Simulation summary

Compound & Space group & Case & Method & Remark & Result \\
\hline
rhombohedral BaTiO$_{3}$ & - & point defect $\mathrm{Al_{i}}$ & r²SCAN & a lower state may be missing & number of unpaired spins in charge state +3 0.0; number of unpaired spins in charge state +2 1 \\
SiGe & No. 216 & lattice Si atom given an initial recoil energy, 4-fold coordinated by Ge, 144 atoms in the cell, 0 K, knock-on direction ≈3° from [111] and 3° from an outward bond vector, Ge atom 2.4 Å ahead and 0.1 Å off that line, one run with recoil energy 15.7 eV & r²SCAN molecular dynamics & - & PKA displacement at t = 37.57 fs 0.35 Å; PKA displacement at t = 55.49 fs 1.15 Å; PKA displacement at t = 84.36 fs 2.24 Å; PKA displacement at t = 123.77 fs 2.32 Å; PKA displacement at t = 185.4 fs 0.09 Å; PKA displacement at t = 278.72 fs 2.44 Å \\
clean C54-TiSi$_{2}$(001) & - & surface Si atom (bonded to 2 Si and 3 Ti, and to 2 Si of the adsorbate; 0.1 Å below the adsorbate-free surface's top heavy atom) beside reacted Si2Cl6 (split into Cl2Si2 (on Si and Ti), 3 × Cl (on Ti) and Cl (on Si and Ti)), coverage 0.64 × 10¹⁴ cm⁻² & r²SCAN ΔSCF on r²SCAN+rVV10 geometries & its lab check passed, but had no case like this; the thin slab distorts; the surface is metastable, as it has a lower form; other products may be lower & Si 2p3/2 binding energy (referenced to the Fermi level, calibrated to one measured line) 99.37 eV; Si 2p3/2 relative binding energy (substrate line set to zero) 0.40 eV; initial-state Si 2p3/2 chemical shift referenced to the substrate signal 0.36 eV; final-state (screening) contribution to the Si 2p3/2 binding energy shift from the substrate line 0.04 eV \\
a-SiBCN containing 8 at.% H (Si$_{28}$B$_{24}$N$_{54}$C$_{8}$H$_{10}$ cell) & - & reaction B-C + HF → B-F + H-C of one molecule with one B-C bond, single representative site, B-C length 1.61 Å, attacked B coordination 2 N + 1 C, leaving C coordination 1 B + 3 Si, angles at C of 102, 110 and 132 deg to the bond & transition-state theory on r²SCAN+rVV10 & not checked against measurements; the glass is a bond-switching model; no tunnelling or back reaction & log10 of the pre-exponential factor in s⁻¹ at 25 °C, including the zero-point contribution 14.2; log10 of the pre-exponential factor in s⁻¹ at 400 °C, including the zero-point contribution 13.3; log10 of the pre-exponential factor in s⁻¹ at 900 °C, including the zero-point contribution 13.1 \\
gaseous NH3 & - & name: ammonia & binary-encounter-Bethe (BEB) theory on Hartree-Fock orbitals with an ωB97M-V threshold & not checked against measurements & total electron-impact ionization cross section at 12 eV 0.102 Å²; total electron-impact ionization cross section at 15 eV 0.378 Å²; total electron-impact ionization cross section at 20 eV 0.945 Å²; total electron-impact ionization cross section at 30 eV 1.93 Å²; total electron-impact ionization cross section at 50 eV 2.82 Å²; total electron-impact ionization cross section at 70 eV 3.06 Å² \\
TiO$_{2}$:Nd,F (rutile, 1 Nd_Ti + 1 F_O in 8 f.u.) & - & most stable of the configurations tested, unstressed, P1 space group & PBEsol & not checked against measurements; the rutile cell is partly reconstructed & softest optical mode frequency at Γ (24 atoms per cell, LO-TO splitting not included) 93 cm⁻¹; frequency of the highest zone-center optical mode (24 atoms per cell, no LO/TO splitting) 819 cm⁻¹ \\
reduced-density amorphous InGaZnO$_{4}$ (ρ = 5.24 g cm⁻³) & - & O atom (bonded to 2 In and 1 Zn; to 2 In and 2 Zn without the defect; 2.39 Å from the defect) at an O vacancy holding one H (charge -1; as H on metal; the missing O was bonded to 2 In and 1 Zn; nearest metals In at 1.6 Å, In at 1.8 Å, Zn at 2.2 Å, Zn at 2.6 Å and In at 3.4 Å) & HSE06 on r²SCAN geometries & such values missed their lab check; a learned potential made the glass; metals trap two of the electrons, and in HSE06 such forms are almost never as stable as charge +1 & ¹⁷O quadrupolar coupling constant C_Q 3.70 MHz \\
bare Cu(100) substrate & - & ordered monolayer of the carboxylic acid C11H5F17O2 (R-COOH → RCOO* + ½ H2, R = 1H,1H,2H,2H-perfluorodecyl), 2.25 × 10¹⁴ molecules/cm², 1 per cell & rev-vdW-DF2 & this kind of calculation missed its lab check; such tilts were far too large & cant angle of the chains from the surface normal 55 degrees \\
polar orthorhombic (Pca21) Hf0.5Zr0.5O2 with Ca on 3.12% of the cation sites and compensating vacancies on 1.56% of the O sites & - & (111) film at 0% biaxial strain, one quasi-random Zr16Hf15CaO63 cell & r²SCAN & not checked against measurements & mean static dielectric constant at fixed strain 23.8; ε$_{⊥}$ (static, normal to the film plane, fixed strain) 24.1; average ion-clamped dielectric constant ε$_{∞}$ 4.81; long-axis (a) static dielectric constant, strain-clamped 20.5; static dielectric constant along b at fixed strain 25.3; κ along the polar axis c (static, fixed strain) 25.5 \\
Ir & No. 225 & unsupported nanowire of diameter 0.97 nm with its axis along [110], made, 14 atoms per period & r²SCAN & magnetic here, unlike the bulk, perhaps spuriously; functionals differ widely on its moments & max. site magnetic moment 0.48 Bohr magnetons; minimum local magnetic moment (negative if antiparallel to the largest) -0.05 Bohr magnetons; net magnetic moment per 14-atom cell (sum of atomic moments) 3.14 Bohr magnetons \\
a-SiO$_{2}$ with a surface OH coverage of 4.1 per nm² & - & reaction OH* + PhPO3H2 → C6H6O3P* + H2O (PhPO3H2 = phenylphosphonic acid), in-plane cell area 1.45 nm² & ωB97M-V//r²SCAN+rVV10 & r2SCAN+rVV10 missed its lab check on barriers; one patch of a glass that a learned potential made; the slab has a lower form & activation energy from the adsorbed state 0.90 eV; energy of the transition state with respect to the separated reactants -0.79 eV \\
CH$_{3}$C(CH$_{3}$)NH on the Al-terminated (110) surface of Al$_{3}$Ta & - & - & r²SCAN+rVV10//rev-vdW-DF2 & the same calculation in rev-vdW-DF2 missed its lab check on binding energies & Gibbs free energy change on adsorption (harmonic) at 200 °C and 10 Pa -0.08 eV; Gibbs free energy change on adsorption (harmonic) at 300 °C and 10 Pa 0.17 eV; Gibbs free energy change on adsorption (harmonic) at 400 °C and 10 Pa 0.42 eV \\
Ru & No. 225 & Pd solute atom at an Ru lattice site, coherent TB on (111), & RPBE on r²SCAN geometries & not checked against measurements; the reference site may not be converged & segregation energy at the site closest to the fault plane (negative = bound) 0.251 eV; segregation energy at the lowest-energy site near the fault (negative = bound) -0.059 eV \\
cubic Laves phase LaIr$_{2}$ & - & relaxed using the r2SCAN functional & r²SCAN + spin-orbit coupling + Boltzmann transport with a constant mean free path & the same calculation in r2SCAN missed its lab check & 1/(e·abs(mean R$_{H}$)) at 295 K 2.00 ×10²² cm⁻³; Hall mobility μ$_{H}$ at 295 K per nanometer of mean free path 1.10 cm²/Vs \\
rearranged form of fluorinated β-Ga2O3(010), with terminal F and bridging F, after replacing 2.2 O per nm² by 2 F each & - & 1.37 nm² slab cell & HSE06//r²SCAN+rVV10 & a rebuilt layer, which a real surface needn't reach & VBM of the upper half of the slab vs. vacuum -10.70 eV; LUMO level of the upper half of the slab relative to vacuum -5.24 eV \\
bare W(110) & - & reaction Ru(EtCp)2 → C14H17Ru* + H* (by C-H scission; Ru(EtCp)2 = bis(ethylcyclopentadienyl)ruthenium) at a full inhibitor layer of pyridine (bound by pyridine → C5H4N* + ½ H2; 4.7 per nm²), 1.48 nm² cell, gas at 10 Pa & transition-state theory on r²SCAN+rVV10 & not checked against measurements; assumes that the H is carried off; the inhibitors move aside, over an unknown barrier; with estimated vibrations & log10 of the site-normalized net reaction rate in s⁻¹ at 150 °C, with competing channels neglected -15.9; log10 of the site-normalized net reaction rate in s⁻¹ at 250 °C, with competing channels neglected -13.2; log10 of the site-normalized net reaction rate in s⁻¹ at 350 °C, with competing channels neglected -11.3 \\